{"compound": "trigonal NiAgCu2Al6(11-20) surface", "space_group": "P3m1", "system": "4.1 Å film", "method": "r2SCAN+rVV10", "work function φ [eV]": 4.60}
{"compound": "orthorhombic Sr2MgRh4Ge3", "space_group": "C222", "system": "Bi incorporated on the Ge sublattice (4-fold site), 1 in 9", "method": "SG4", "remark": "doubtful: it includes the strain energy of another functional's geometry", "substitution energy [eV]": 0.56}